Simulation summary

crystal; case; functional; remark; result
the gas-phase reaction Mo(MeCp)(CO)(NO) + Si(NH2)4 → MoH(NHSi(NH2)3)(MeCp)(CO)(NO); "second reactant: a molecular model of an amino group; surface modeled: silicon nitride"; ωB97M-V//ωB97X-D3(BJ); not checked against measurements; "reaction enthalpy ΔHr (298 K) -68.3 kJ/mol; free enthalpy of reaction ΔrG at 100 °C and 1 bar -0.6 kJ/mol; free enthalpy of reaction ΔrG at 200 °C and 1 bar 18.8 kJ/mol; free enthalpy of reaction ΔrG at 300 °C and 1 bar 38.2 kJ/mol; free enthalpy of reaction ΔrG at 400 °C and 1 bar 57.5 kJ/mol"
BH2Br on Mo(321); -; r2SCAN+rVV10//rev-vdW-DF2; "the same calculation in rev-vdW-DF2 missed its lab check on binding energies; some starts fell apart, so it may be short-lived"; "harmonic Gibbs free energy of adsorption at 10 Pa and 200 °C -1.95 eV; harmonic Gibbs free energy of adsorption at 10 Pa and 300 °C -1.69 eV; harmonic Gibbs free energy of adsorption at 10 Pa and 400 °C -1.43 eV"